DFT results

Q: What does r2SCAN+rVV10 give for a film of Cu(111) on SrMoO₃(110)?
A: The work of separation is 1.42 J/m², the work of adhesion (at most twice the metal's surface energy) is 1.42 J/m², the contact angle is 104 degrees and the spacing is 1.71 Å.

Task: estimate the r2SCAN+rVV10 result for InGaSb₂(100) [zincblende (110)] with a Ba₃SiO₅(110) overlayer.
Answer: work of separation 0.78 J/m², shortest distance across 1.99 Å and interface dipole -2.48 eV